Compound	System	Functional	Remark	Result
dmap adsorbed on Al/Ni-terminated NiAl(110) precovered with 6.4 O per nm²	0.94 nm² cell, dmap: 1-dimethylamino-2-propoxide	rev-vdW-DF2	the search may have missed a lower arrangement of the layer	shortest bond from adsorbate O to surface Al 1.91 Å; shortest bond from adsorbate O to surface Ni 2.12 Å; shortest bond from adsorbate N to surface Al 2.19 Å; longest C-C bond length within the adsorbate 1.52 Å; C-O bond length within the adsorbate 1.47 Å; longest C-N bond length within the adsorbate 1.49 Å
CF₂C(O)CHC(CF₃)O adsorbed on the Al/Cu-terminated (001) surface of η2-CuAl, indexed with b < c < a	-	rev-vdW-DF2	some starts fell apart, so it may be short-lived	shortest bond from adsorbate O to surface Al 1.81 Å; shortest bond from adsorbate C to surface Al 2.13 Å; longest O-C bond length within the adsorbate 1.30 Å; longest C-C bond length within the adsorbate 1.53 Å; longest C-F bond length within the adsorbate 1.40 Å
atomic O adsorbed on Al-terminated γ-TiAl(110) precovered with 13.9 N per nm²	1.37 nm² cell	rev-vdW-DF2	the surface itself rearranges; the layer rearranges into a lower form than its reference; an adsorbed state may be short-lived; the layer has a lower arrangement that the search missed; may include a further rebuilding of the surface	shortest bond from adsorbate O to surface Al 1.72 Å